DFT results

## (Mg, W) co-doped monoclinic HfO$_2$ (P21/c) with 6.25% Mg and 6.25% W on the cation sites, fully relaxed, single Hf$_{28}$Mg$_2$W$_2$O$_{64}$ SQS
DFT-r2SCAN results
average clamped static dielectric constant: 18.8
smallest principal value of ε$_r$^S (static): 15.3
intermediate principal static dielectric constant (strain-clamped): 19.8
largest principal static dielectric constant at fixed strain: 21.4

## perovskite SrTiO3 with 1 In for Ti and 1 Nb for Ti in 8 formula units, lowest arrangement found, stress-free, space group P1, pseudocubic axes a ≤ b ≤ c, single domain at 0 K and fixed strain
r²SCAN+rVV10 with PBEsol's Born charges and ε∞ results
remark: this method missed its lab check; functionals disagree over twofold along one direction; the cell is polar, so this may be a frozen ferroelectric's response; omits the quantum motion that keeps real SrTiO3 non-polar
average static dielectric constant: 150
total (electronic + ionic) dielectric constant along a: 193
zero-frequency dielectric constant for E ∥ b: 66.0
static dielectric constant along c: 192

## Pca2₁ Hf$_{0.5}$Zr$_{0.5}$O$_2$ with Sr on 6.25% and Nb on 12.5% of the cation sites, fully relaxed, single Hf$_{13}$Zr$_{13}$Nb$_4$Sr$_2$O$_{64}$ SQS
r²SCAN+rVV10 results
average clamped static dielectric constant: 27.5
static dielectric constant for E ∥ a (long axis), clamped cell: 22.2
clamped static relative permittivity along b: 31.2
ε$_{33}$^S (static, polar axis c): 29.1

## P42/nmc-phase Hf$_{0.5}$Zr$_{0.5}$O$_2$ whose cation sites are 6.25% Ba and whose O sites are 3.12% vacant, the vacancies compensating the dopant, on a (001) polar-phase template at 0% epitaxial strain, in its own energetically favored orientation, one Hf$_{15}$Zr$_{15}$Ba$_2$O$_{62}$ quasirandom configuration
r²SCAN+rVV10 results
remark: this method missed its lab check; the tetragonal cell is distorted, and is tetragonal only on average
average clamped static dielectric constant: 27.2
strain-clamped static relative permittivity normal to the film, fourfold axis perpendicular to the film normal: 30.9
smallest principal value of ε$_r$^S (static): 23.0
intermediate principal static dielectric constant (strain-clamped): 27.9
largest principal static dielectric constant at fixed strain: 30.9